1. Ta4MoReN4 in Cmmm, no. 65: r²SCAN, intrinsic part, bands filled at 300 K spin Hall conductivity (r2SCAN) -146 ħ/e S/cm, r²SCAN intrinsic SHC for a spin current polarized along its flow direction 175 ħ/e S/cm